Calculated properties

YSrTe$_2$ (No. 123)
functional: r2SCAN+rVV10
E$_{form}$: -1.72 eV/atom

ScK$_2$P$_2$S$_7$ (No. 2)
functional: r2SCAN+rVV10
G: 11.3 GPa
Young modulus: 29.5 GPa
Poisson's ratio: 0.30
density ρ: 2.30 g/cm^3
bulk modulus: 24.0 GPa
A^U: 2.2

Co$_8$Ca$_3$B$_6$ (No. 69)
functional: r²SCAN
orbital-resolved DOS at E$_F$ for Ca 3d (eV⁻¹ per Ca atom): 0.12
orbital-resolved DOS at E$_F$ for Co 3d (eV⁻¹ per Co atom): 0.52
orbital-resolved DOS at E$_F$ for B 2p (eV⁻¹ per B atom): 0.19

Mo$_2$VTa$_3$ (No. 123)
functional: r²SCAN
Ta 5d orbital occupancy per atom: 3.9
barycentre of the filled part of the Ta 5d band referenced to the Fermi energy: -2.07 eV
V 3d orbital occupancy per atom: 3.8
barycentre of the filled part of the V 3d band referenced to the Fermi energy: -1.57 eV
Mo 4d orbital occupancy per atom: 5.4
barycentre of the filled part of the Mo 4d band referenced to the Fermi energy: -2.03 eV